Simulation summary

compound; symmetry; system; method; result
(001) Y₄HfN₅ surface; I4; -; BEEF-vdW, on RPBE's structures; BEEF-vdW hydrogen adsorption energy E_ads -0.06 eV
(112̄1) zeta′-Ag₂Ga surface; -; slab: large; BEEF-vdW, on RPBE's structures; "BEEF-vdW hydrogen adsorption energy E_ads 0.491 eV; BEEF-vdW adsorption energy of CO -0.05 eV; BEEF-vdW adsorption energy of H relative to that of CO 0.54 eV"
(100) BaPd₄Bi₁₂ surface; Im3̄; -; BEEF-vdW, on RPBE's structures; "BEEF-vdW hydrogen adsorption energy E_ads 0.42 eV; BEEF-vdW adsorption energy of CO -0.42 eV; BEEF-vdW adsorption energy of H relative to that of CO 0.84 eV"
(001) Nb₂Se surface; C2/m; -; BEEF-vdW, on RPBE's structures; BEEF-vdW hydrogen adsorption energy E_ads -0.08 eV
(111) TiNbBe₄ surface; F4̄3m; -; BEEF-vdW, on RPBE's structures; "BEEF-vdW hydrogen adsorption energy E_ads -0.92 eV; BEEF-vdW adsorption energy of OH -1.83 eV; BEEF-vdW adsorption energy of H relative to that of OH 0.91 eV"
(010) Zr₂Be₂Zn surface; Cmmm; -; BEEF-vdW, on RPBE's structures; BEEF-vdW hydrogen adsorption energy E_ads -0.65 eV
Nb3AsTe3; P63/m; (10-10) surface; BEEF-vdW, on RPBE's structures; "BEEF-vdW hydrogen adsorption energy E_ads -0.53 eV; BEEF-vdW adsorption energy of OH -1.09 eV; BEEF-vdW adsorption energy of H relative to that of OH 0.56 eV"
(100) Ti₈CO₄ surface; P4̄m2; -; BEEF-vdW, on RPBE's structures; BEEF-vdW hydrogen adsorption energy E_ads -0.80 eV
(111) Sc₂PtSi₃ surface; Fmmm; -; BEEF-vdW, on RPBE's structures; "BEEF-vdW hydrogen adsorption energy E_ads -0.15 eV; BEEF-vdW adsorption energy of CH₃ 0.28 eV; BEEF-vdW adsorption energy of H relative to that of CH₃ -0.44 eV"
(010) PdGeTe surface; Pca2₁; -; BEEF-vdW, on RPBE's structures; "BEEF-vdW hydrogen adsorption energy E_ads 0.40 eV; BEEF-vdW sulfur adsorption energy E_ads 0.08 eV; ΔE_H* − ΔE_S* from BEEF-vdW 0.32 eV"
(211) Ti₃Ge₂ surface; P4/mbm; -; BEEF-vdW, on RPBE's structures; BEEF-vdW hydrogen adsorption energy E_ads -1.14 eV
(101) FeBeB surface; Pnma; slab: large; BEEF-vdW, on RPBE's structures; BEEF-vdW hydrogen adsorption energy E_ads -0.78 eV